Simulation summary

| compound | symmetry | system | method | result |
|---|---|---|---|---|
| Fe14AlPb | #65 | - | HSE12 | electronic density of states near the Fermi level (within about 0.4 eV) 0.281 states/eV per atom; spin polarization near the Fermi level -29.68 %; maximum local spin moment 3.125 Bohr magnetons |
| TaNb2Ru8Co | #8 | -1.5% biaxial strain in the (001) plane, other dimensions held | DFT-r2SCAN | electronic density of states near the Fermi level (within about 0.4 eV) 1.042 states/eV per atom; energy relative to the unstrained structure 15.02 meV per atom; mean in-plane stress (negative in compression) -11.35 GPa |
| paramontroseite VO2 | Pnma | -0.8% biaxial strain in the (010) plane | DFT-PBEsol | electronic density of states near the Fermi level (within about 0.4 eV) 0.513 states/eV per atom; spin polarization near the Fermi level 85.31 %; maximum local spin moment 0.768 Bohr magnetons; energy relative to the unstrained structure 0.724 meV per atom; mean in-plane stress (negative in compression) -1.408 GPa |
| CoAuAgIn | #119 | at 1.5 GPa | AM05 | electronic density of states near the Fermi level (within about 0.4 eV) 0.810 states/eV per atom; maximum local spin moment 1.159 Bohr magnetons |
| Sn5SiGe6 | #156 | -3% biaxial strain in the (0001) plane | AM05 | electronic density of states near the Fermi level (within about 0.4 eV) 0.108 states/eV per atom; energy relative to the unstrained structure 20.52 meV per atom; mean in-plane stress (negative in compression) -4.096 GPa |
| Mn3FeCo2Ni6 | #25 | - | HISS | electronic density of states near the Fermi level (within about 0.4 eV) 0.377 states/eV per atom; spin polarization near the Fermi level -56.35 %; maximum local spin moment 3.890 Bohr magnetons |
| ordered Y3Ag2Al0.5Ga0.5 | #12 | +2.4% biaxial strain in the (010) plane | DFT (LDA) | electronic density of states near the Fermi level (within about 0.4 eV) 0.893 states/eV per atom |
| YScTe4 | #5 | - | DFT-r2SCAN | electronic density of states near the Fermi level (within about 0.4 eV) 0.349 states/eV per atom; energy relative to the ordered C2/c structure 0.642 meV per atom |
| Ta2WSnS8 | Cm | at 1 GPa | vdW-DF3-opt1 | electronic density of states near the Fermi level (within about 0.4 eV) 0.388 states/eV per atom |
| In3Al4P4Bi3 | R3m | on the lattice of In3Al4P4Sb3 | DFT-r2SCAN | electronic density of states near the Fermi level (within about 0.4 eV) 0.191 states/eV per atom |
| Ir2Si3 | #116 | - | N12 | electronic density of states near the Fermi level (within about 0.4 eV) 0.507 states/eV per atom |
| AgCr4MnSe8 | #216 | -2.4% biaxial strain in the (001) plane, other dimensions held | v2-sregTM | electronic density of states near the Fermi level (within about 0.4 eV) 0.233 states/eV per atom; spin polarization near the Fermi level 90.58 %; maximum local spin moment 4.015 Bohr magnetons |